{"formula": "CaCO₃", "sg": "#2", "case": "(001) slab, O-terminated, with CaC beneath, from the bulk band edges", "xc": "r2SCAN meta-GGA", "ionisation energy [eV]": 6.89}
{"formula": "ZnCdTeSe", "sg": "#9", "case": "(20-1) slab, CdSe-terminated, with ZnTe beneath, from the bulk band edges", "xc": "r2SCAN+rVV10", "ionisation energy [eV]": 5.63}